Simulation summary

formula; symmetry; method; result
cubic Zn3Ge; Pm-3m, #221; DFT-HSE06; bulk modulus B 68 GPa
monoclinic CaPbCdO2I2; Cm, #8; DFT-HSE06; theoretical VBM–CBM gap 3.73 eV
monoclinic Ag2PbBr4; C2/m, #12; DFT-HSE06; electron effective mass 0.52 m_0
trigonal Ga2AlPAs2; P3m1, #156; PET-OMat-S (machine-learned potential); "lowest q = 0 optical phonon frequency ν_opt (minus sign if imaginary) 53.63 cm⁻¹; lattice thermal conductivity (κ_xx + κ_yy + κ_zz)/3 at room temperature 28.75 W m⁻¹ K⁻¹; κ_L perpendicular to c at room temperature 31.62 W m⁻¹ K⁻¹; c-axis phonon thermal conductivity κ_ph at room temperature 23.00 W m⁻¹ K⁻¹; average lattice thermal conductivity of the isotopically pure crystal at room temperature 29.17 W m⁻¹ K⁻¹"